Calculated properties

crystal  symmetry  system  functional  remark  result
Sr2Ag2NiO2Se2  I4/mmm, No. 139  -  r²SCAN  -  E_form -1.50 eV atom⁻¹
Cd2Si2As3P  C2, No. 5  -  DD-r²SCANH with spin-orbit coupling  -  computed energy gap 1.78 eV
FeSi-type OsSi  P213  temperature: 300, mass of: Si, mass: 72.6  Boltzmann equation in r²SCAN, with Si's mass set to 72.6  -  directionally averaged κL at room temperature from the r2SCAN phonon BTE with one element's mass altered 11.91 W/mK; maximum directional κL at room temperature from the r2SCAN phonon Boltzmann transport equation with one element's mass modified 11.91 W/mK; r2SCAN BTE phonon thermal conductivity κph in the direction of poorest heat conduction at room temperature, with one element assigned a different mass 11.91 W/mK; ratio of κph along the most conductive direction to that along the least conductive at room temperature with one element assigned a different mass (Boltzmann transport, r²SCAN meta-GGA) 1.00; orientationally averaged lattice thermal conductivity κl at room temperature with monoisotopic elements and mass substitution on one species (Peierls–Boltzmann equation, r2SCAN) 12.06 W/mK; mean phonon Γ/ω at room temperature (r2SCAN BTE, atomic mass of one species altered) 0.55 %
MgAl2SiN4  Pmn21, No. 31  carriers: holes  a thermal average over PBEsol's bands (fitted to HSE06's)  -  hole conductivity effective mass (HSE06 bands) 1.749 m₀
Na2HgF6  Pnnm, No. 58  (110)-oriented surface  r²SCAN  -  surface energy σ 0.27 J m⁻²
Ba3Sn2  P43212  -  HSE  -  κL along the highest-κL direction (BTE, HSE06, 300 K) 0.70 W/mK
ZnGeAsP  I212121, No. 24  -  Boltzmann equation in r²SCAN  -  ratio of coherence conductivity κc to total lattice thermal conductivity κL at room temperature (BTE with the r2SCAN functional) 0.43 %; κL,max/κL,min (r2SCAN, 300 K) 1.05; lowest directional κL at room temperature (r2SCAN) 22.28 W/mK; mode-averaged phonon linewidth normalized by frequency at room temperature with the r2SCAN meta-GGA 0.7 %; Tr(κL)/3 at room temperature from DFT (r2SCAN) and the Boltzmann transport equation 22.66 W/mK
Zn3Al2S6  Cm  -  r²SCAN  -  bulk modulus K 54 GPa
ZnAlPS  R3m  -  G₀W₀@r²SCAN, before the exciton  -  computed G0W0 band gap without excitonic effects 3.43 eV
chalcopyrite MgSiAs2  I-42d  -  r²SCAN  -  lattice thermal conductivity along the a axis at room temperature from the Boltzmann transport equation with r2SCAN 20.92 W/mK; b-axis κl at room temperature obtained by solving the BTE with the r²SCAN functional 20.92 W/mK; lattice thermal conductivity along [001] at room temperature obtained by solving the BTE with r2SCAN force constants 21.35 W/mK; thermal-conductivity-weighted median phonon mean free path at room temperature from r2SCAN BTE calculations 232.0 nm; directionally averaged lattice thermal conductivity κl at room temperature for a monoisotopic composition (Peierls–Boltzmann equation, r2SCAN) 21.30 W/mK; four-phonon scattering rate of heat-carrying phonons normalized to their total rate at room temperature (Boltzmann equation, r2SCAN functional) 11.0 %
Ru8Rh  I4/mmm, No. 139  -  r²SCAN  -  E_form 0.10 eV atom⁻¹
Y3Se4  Cmmm, No. 65  -  a learned potential, harmonic, on a structure that the potential relaxed and DFT didn't  -  lowest zone-center optical phonon frequency (MLIP, imaginary shown as negative) 79 cm-1; MLIP highest zone-center phonon frequency without the non-analytical correction 225 cm-1; lowest vibrational wavenumber among modes that double the unit cell (machine-learned force field, negative when imaginary) 39 cm-1; largest imaginary phonon frequency from a machine-learning potential (given as negative, 0 if none) 0 cm-1; maximum phonon frequency (machine-learning potential) 225 cm-1; average phonon frequency from a machine-learning interatomic potential 146 cm-1
In2C4As2N2H16Se7  C2/c, No. 15  -  r²SCAN with spin-orbit coupling  -  r2SCAN spin splitting at the valence band maximum 0.000 meV; linear-in-k spin-splitting parameter of the valence band edge from r²SCAN 0.00 eV Å; Rashba-like share of the spin pattern at the top of the valence band (r2SCAN meta-GGA) 0.00 %; CBM spin splitting (r2SCAN) 0.000 meV; CBM k-linear spin-splitting strength (r2SCAN+SOC) 0.00 eV Å
PbVO3  P4mm, No. 99  -  r²SCAN  -  rigidity modulus 45 GPa; tensile modulus 109 GPa
Ta3NbSe2  P4mm  -  r²SCAN+rVV10  -  rigidity modulus 51 GPa; tensile modulus 128 GPa
Ti2ZnB2  P-6m2, No. 187  -  Meep, on r²SCAN  -  extinction ratio of the wire grid at 365 nm 30.8 dB; wire-grid transmittance T at λ = 365 nm 65 %
Cs2TaCl4F2  C2/m  -  HSE06 with independent particles  -  electronic dielectric constant ε∞ (HSE06, IPA) 2.77; linear absorption coefficient at a wavelength of 193 nm from HSE06 hybrid-functional bands 28.20 per μm
In2Se3  Cc, No. 9  (110)-oriented surface  r²SCAN+rVV10  may be polar  surface energy σ 0.55 J m⁻²
Ta4Mo3  C2/m, No. 12  -  phonons alone in PBEsol, at 300 K, with spin-orbit coupling  -  phonon-limited electrical resistivity at room temperature including spin-orbit coupling 8.58 μΩ·cm; electronic mean free path ℓ at room temperature with spin–orbit interaction 10.6 nm
KHo2CuSe4  Cmcm, No. 63  -  HSE  -  BTE-calculated a-axis lattice thermal conductivity κL at room temperature at the HSE06 level 2.57 W/mK; lattice thermal conductivity along the b axis at room temperature from the Boltzmann transport equation with HSE06 1.31 W/mK; κL along c at room temperature (HSE06, phonon BTE) 1.42 W/mK; κ-weighted median phonon MFP (HSE06, BTE, 300 K) 25.9 nm; HSE06-BTE average κ_lat at room temperature with no isotope scattering 1.78 W/mK; relative contribution of four-phonon processes to the scattering of heat-carrying modes at room temperature, from the Boltzmann transport equation with HSE06 13.0 %
CuP2O6  C2/c  (100) surface  r²SCAN  -  surface energy σ 0.68 J m⁻²
Sc4SbTe3  I4/mmm, No. 139  -  r²SCAN  -  bulk modulus K 67 GPa
Ni2N  P4/mmm, No. 123  -  r²SCAN  -  V/N 9.3 Å³ per atom
Y2MgGa2  P4/mbm, No. 127  (201)-oriented surface  GGA-PBEsol  -  surface energy σ 1.19 J m⁻²